We ran HSEsol on Pt$_3$Se$_4$Te$_2$ in P3m1 (uniaxial ε_[11$\bar{2}$0] = +1.6%, ε$_⊥$ = 0) and found that its calculated energy band gap is 0.00 eV.